Calculated properties

Si3Ge (P-4m2) with a substitutional O concentration of 7.5×10²⁰/cm³ (2.08% of Si lattice sites), ordered alloy, periodic array of neutral dopants, site beside 2 Si and 2 Ge, at the undoped r2SCAN lattice, site symmetry mm2, no spin-orbit coupling; TASK on r2SCAN geometries (remark: not checked against measurements; the conduction band edge is ill-defined); shift on doping of the lowest level into which the conduction band edge splits -0.197 eV; spectral weight of the lowest level into which the conduction band edge splits 26 %; shift on doping of the second-lowest level into which the conduction band edge splits 0.306 eV; spectral weight of the second-lowest level into which the conduction band edge splits 59 %
InAlP2 (P-4m2) with Ge on 6.25% of the P sites (1.4×10²¹ cm⁻³), ordered alloy, periodic array of neutral dopants, at the undoped r2SCAN lattice, no spin-orbit coupling; TASK on r2SCAN geometries (remark: not checked against measurements; its carriers are neither clearly free nor bound); shift on doping of the lowest level into which the conduction band edge splits (minority spin) 0.032 eV; spectral weight of the lowest level into which the conduction band edge splits (minority spin) 48 %; shift on doping of the second-lowest level into which the conduction band edge splits (minority spin) 0.078 eV; spectral weight of the second-lowest level into which the conduction band edge splits (minority spin) 49 %
wurtzite-structure CdS (P6₃mc) with an In concentration of 1.2×10²¹ cm⁻³, i.e. 6.25% of the Cd replaced, periodic array of neutral dopants, at the undoped r2SCAN+rVV10 lattice, no spin-orbit coupling; r2SCAN (remark: not checked against measurements); shift on doping of the lowest level into which the conduction band edge splits -0.226 eV; spectral weight of the lowest level into which the conduction band edge splits 91 %; shift on doping of the second-lowest level into which the conduction band edge splits 0.920 eV; spectral weight of the second-lowest level into which the conduction band edge splits 8 %
4H-SiC (P63mc) with Mg on 1.56% of the C sites (7.6×10²⁰ cm⁻³), periodic array of neutral dopants, site beside 4 Si (hexagonal), at the undoped r2SCAN lattice, site symmetry m, no spin-orbit coupling; LAK on r2SCAN geometries (remark: not checked against measurements; another form is close in energy, and other methods may prefer it); shift on doping of the lowest level into which the conduction band edge splits (minority spin) -1.596 eV; spectral weight of the lowest level into which the conduction band edge splits (minority spin) 8 %; shift on doping of the second-lowest level into which the conduction band edge splits (minority spin) 0.042 eV; spectral weight of the second-lowest level into which the conduction band edge splits (minority spin) 60 %; shift on doping of the third-lowest level into which the conduction band edge splits (minority spin) 0.160 eV; spectral weight of the third-lowest level into which the conduction band edge splits (minority spin) 8 %
Tl-doped AlN (P63mc, 2.78% of Al sites substituted, 1.3×10²¹ cm⁻³), neutral dopants arranged periodically, fixed undoped r2SCAN cell, without spin-orbit interaction; LAK on r2SCAN geometries (remark: not checked against measurements; the conduction band edge is ill-defined); shift on doping of the lowest level into which the conduction band edge splits -0.900 eV; spectral weight of the lowest level into which the conduction band edge splits 48 %; shift on doping of the second-lowest level into which the conduction band edge splits 0.441 eV; spectral weight of the second-lowest level into which the conduction band edge splits 50 %
zinc-blende SiC (3C, F-43m) with 3.12% Pb substitution on the C sublattice (1.5×10²¹ dopants/cm³), periodic array of neutral dopants, at the undoped r2SCAN lattice, no spin-orbit coupling; HSE06 on r2SCAN geometries (remark: not checked against measurements; the conduction band edge is ill-defined); shift on doping of the lowest level into which the conduction band edge splits -0.422 eV; spectral weight of the lowest level into which the conduction band edge splits 31 %; shift on doping of the second-lowest level into which the conduction band edge splits 0.143 eV; spectral weight of the second-lowest level into which the conduction band edge splits 64 %
Ge (Fd-3m) with Be on 1.56% of the Ge sites (6.8×10²⁰ cm⁻³), periodic array of neutral dopants, at the undoped r2SCAN lattice, no spin-orbit coupling, conduction band edge taken at L; r2SCAN (remark: not checked against measurements); shift on doping of the lowest level into which the conduction band edge splits 0.018 eV; spectral weight of the lowest level into which the conduction band edge splits 8 %; shift on doping of the second-lowest level into which the conduction band edge splits 0.064 eV; spectral weight of the second-lowest level into which the conduction band edge splits 74 %; shift on doping of the third-lowest level into which the conduction band edge splits 0.282 eV; spectral weight of the third-lowest level into which the conduction band edge splits 14 %
C-doped cubic BN (F-43m) with 6.25% of the B sites substituted (5.3×10²¹ cm⁻³), periodic array of neutral dopants, at the undoped r2SCAN lattice, site symmetry 3m, no spin-orbit coupling; r2SCAN (remark: not checked against measurements; the conduction band edge is ill-defined); shift on doping of the lowest level into which the conduction band edge splits (majority spin) -2.129 eV; spectral weight of the lowest level into which the conduction band edge splits (majority spin) 15 %; shift on doping of the second-lowest level into which the conduction band edge splits (majority spin) 0.052 eV; spectral weight of the second-lowest level into which the conduction band edge splits (majority spin) 66 %; shift on doping of the third-lowest level into which the conduction band edge splits (majority spin) 0.885 eV; spectral weight of the third-lowest level into which the conduction band edge splits (majority spin) 16 %
AlP (F-43m) with Se on 1.56% of the P sites (3.8×10²⁰ cm⁻³), periodic array of neutral dopants, at the undoped r2SCAN lattice, no spin-orbit coupling; HSE06 on r2SCAN geometries (remark: not checked against measurements); shift on doping of the lowest level into which the conduction band edge splits -0.121 eV; spectral weight of the lowest level into which the conduction band edge splits 33 %; shift on doping of the second-lowest level into which the conduction band edge splits -0.010 eV; spectral weight of the second-lowest level into which the conduction band edge splits 67 %
4H polytype of SiC (P6₃mc) in which manganese occupies 1.56% of the silicon sites (7.6×10²⁰ dopants per cm³), periodic array of neutral dopants, site beside 4 C (quasi-cubic), at the undoped r2SCAN lattice, site symmetry 3m, no spin-orbit coupling; r2SCAN (remark: not checked against measurements; another form is close in energy, and other methods may prefer it); shift on doping of the lowest level into which the conduction band edge splits (minority spin) -0.142 eV; spectral weight of the lowest level into which the conduction band edge splits (minority spin) 51 %; shift on doping of the second-lowest level into which the conduction band edge splits (minority spin) -0.041 eV; spectral weight of the second-lowest level into which the conduction band edge splits (minority spin) 12 %; shift on doping of the third-lowest level into which the conduction band edge splits (minority spin) 0.125 eV; spectral weight of the third-lowest level into which the conduction band edge splits (minority spin) 21 %
GaAlAs2 (P-4m2) with a substitutional Se concentration of 6.8×10²⁰/cm³ (3.12% of As lattice sites), ordered alloy, periodic array of neutral dopants, at the undoped r2SCAN lattice, no spin-orbit coupling; HSE06 on r2SCAN geometries (remark: not checked against measurements); shift on doping of the lowest level into which the conduction band edge splits -0.192 eV; spectral weight of the lowest level into which the conduction band edge splits 32 %; shift on doping of the second-lowest level into which the conduction band edge splits -0.035 eV; spectral weight of the second-lowest level into which the conduction band edge splits 63 %